crystal & space group & system & functional & remark & defect formation enthalpy ΔHf [eV] \\
\hline
InNb12Sb3 & #47 & neutral niobium vacancy (site 3 of 5), supercell size: 32 atoms, reference: pure elements & GGA-PBEsol & - & 2.26 \\
NbMoNi2Al4 & P-4m2 & neutral Al-on-Ni antisite, 32-atom cell, from the pure elements & GGA-PBEsol & - & -0.64 \\
Ga2ZnCuLa & #119 & neutral gallium vacancy, supercell size: 25 atoms, reference: pure elements & DFT-LDA & doubtful: it includes the strain energy of another functional's geometry & 2.34 \\
ordered PbS0.25Se0.5Te0.25 & #10 & neutral antisite lead on the tellurium sublattice, supercell size: 32 atoms, reference: pure elements & r2SCAN+rVV10 & - & 2.61 \\